DFT results

The point defect As_Ge (site 1 of 7) in Ge7Si6C3 (R3m) (14.3% As) was studied in GGA-PBEsol, where its density of states N(E) averaged over approximately EF ± 0.4 eV equals 0.182 states/eV per atom.